Computed values

bare Mo(110) versus amorphous Si3N4 with 4.3 NH2 and 4.3 NH per nm², initial uptake of MoCl5 after the inhibitor 1,3-dimethylimidazol-2-ylidene (100 Pa; a layer with a one-molecule gap in each cell wherever it stays), precursor at 10 Pa
functional: transition-state theory on rev-vdW-DF2//r2SCAN+rVV10 (no better than guessing on published processes)
remark: this method missed its lab check on sticking probabilities; first steps on ideal surfaces, not a film's selectivity; one patch of a glass that a learned potential made; the limits are for a further step that takes 1 s or no time; the slab has a lower form; this approach missed its lab check on selectivity; uptake on Mo(110) may be too high; uptake on Si3N4 may be too high
lower limit of log10 of the uptake-rate ratio Mo(110)/Si3N4 at 550 °C: 0.4
upper limit of the common logarithm of the uptake rate on Mo(110) divided by that on Si3N4, 550 °C: 1.4